Simulation summary

[r2SCAN] TaPt (space group Pmma): atomic volume = 16 A^3/atom
[r2SCAN] NbLa₂Ba₂As₅ (space group P2₁/m, #11): atomic volume = 30 A^3/atom